First-principles data

r²SCAN gives an atomically thin sheet of HfSnS2Se2 a mean NN distance of 2.590 Å, a thickness between the outermost atoms of 3.183 Å, a unit-cell edge length a of 3.721 Å, a lattice constant b of 6.521 Å and a mean distance between the hafnium site and the 6 closest atoms of 2.622 Å. GGA-PBEsol gives the lead magnesium tin sulfide Pb3MgSnS5 in I4mm (+3% biaxial strain parallel to (100), zero out-of-plane strain) an electron effective mass of 0.27 m₀. GGA-PBEsol gives the indium gallium aluminum nitride In3GaAl2N6 in P3m1 (+0.5% (10-10) biaxial strain) an elastic strain energy of 0.553 meV atom⁻¹ and a mean in-plane stress σ_∥ (positive = tensile) of 1.492 GPa. GGA-PBEsol gives the lanthanum titanium aluminum oxide La3TiAl2O9 in P4/mmm a total magnetic moment per atom of 0.0 μB/atom.